Simulation summary

When the (001) surface of Sc2TiO5 (Cmcm) (10.0 Å film) is calculated with DFT-PBEsol, the electron affinity (EA) is 3.95 eV.

When Zn3MgS2Se2 (P3m1) is calculated with DFT-HSE06, the computed widest DOS gap near the Fermi level EF is 2.468 eV and the computed HOMO-LUMO gap is 2.468 eV.

When a sheet of HfTe5 (hafnium pentatelluride) (Cm) (1 layer) is calculated with N12-SX, the E_vac − E_VBM is 4.78 eV.

When a neutral Cu vacancy in a sheet of Cu2SnCl6 (36-atom cell) is calculated with DFT-PBEsol (remark: doubtful), the work function is 6.13 eV.

When the (11-20) surface of CuY2As2 (P63/mmc) (8.1 Å film) is calculated with PET-MAD-S 1.6 (machine-learned potential), the surface energy σ is 1.31 J m⁻².

When Ga substituting for Sn (site 2 of 3) in La2PdCu3Sn4 (C222) (1 in 12) is calculated with DFT-r2SCAN, the substitutional energy is -0.09 eV.

When RbIBr2 (rubidium dibromoiodide) (C2/m) is calculated with DFT-PBEsol, the volume per atom is 36.6 Å3/atom.

We ran DFT-PBEsol on W_Ta (site 1 of 2) in AlMoTa2N2 (P21/m) (1 in 8) and found that its electronic density of states near the Fermi level (within about 0.4 eV) is 0.399 states/eV per atom.

When neutral V_Li (4-fold site) in Cd2Li2PSb (R3m) (24-atom cell, from the pure elements) is calculated with MS1 (remark: doubtful: it includes the strain energy of another functional's geometry), the formation energy E_f is 1.33 eV.

When the (100) surface of Cs2RbNbOF5 (I4mm) (13.3 Å film) is calculated with DFT-HSE06, the work function is 1.73 eV.

When the (001) surface of CuYS2 (P212121) (18.5 Å film) is calculated with r²SCAN+D3(BJ)-ATM, the computed smallest valence-to-conduction band gap at the same k-point is 1.342 eV.

We ran HISS on the (110) surface of La2OSe2 (Cmc21) (8.0 Å film) and found that its computed bandgap is 3.22 eV.

When AlScLa2O6 (R-3) is calculated with DFT-PBEsol, the volume per atom is 11.9 Å3/atom.

We ran HSE06+D3 on As2OSe2 (C2/m) and found that its computed bandgap is 1.39 eV.

When the (001) surface of SnAg4Se5 (I4/m) (10.9 Å film) is calculated with HISS (remark: doubtful: it includes the strain energy of another functional's geometry), the surface energy σ is 0.22 J m⁻².

When a neutral Cu-on-Al antisite (12-fold site) in IrCu2Al4 (Cmmm) (28-atom cell, from the pure elements) is calculated with DFT-r2SCAN, the formation energy E_f is 0.88 eV.

When the (100) surface of W2VGeSi5 (Fmm2) (4.5 Å film) is calculated with HISS (remark: doubtful: it includes the strain energy of another functional's geometry), the surface energy σ is 2.37 J m⁻².

When the (100) surface of BiUTe (P4/nmm) (6.5 Å film) is calculated with PBEsol+D4, the magnetic moment is 0.78 Bohr magnetons per atom.

When P substituting for O (site 4 of 4) in Zn3Ta2O8 (C2/c) (1 in 16) is calculated with DFT-PBEsol, the total spin magnetic moment of the cell is 1 Bohr magnetons and the largest atomic spin magnetic moment is 0.395 Bohr magnetons.

We ran PET-OMAD-S (machine-learned potential) on Ir3Nb2Mg (P4/mmm) and found that its ΔHf is -0.47 eV/atom.

When PtSrTe (Cmcm) is calculated with DFT-HSE06, the computed bandgap is 0.00 eV.

When the (110) surface of Rb2VF2Cl4 (C2/m) (16.8 Å film) is calculated with DFT-HSE06, the computed bandgap is 3.13 eV.

When ordered Ba0.5Sr0.5Te (R-3m) is calculated with DFT-HSE06, the computed bandgap is 2.37 eV.

We ran DFT-r2SCAN on Cu substituting for Ga (site 1 of 2) in hexagonal Ga2S3 (P61) (1 in 12) and found that its computed widest DOS gap near the Fermi level EF is 1.143 eV and its computed HOMO-LUMO gap is 1.143 eV. When undoped Ga2S3 (Cc) is measured, the band gap is 3.2 eV.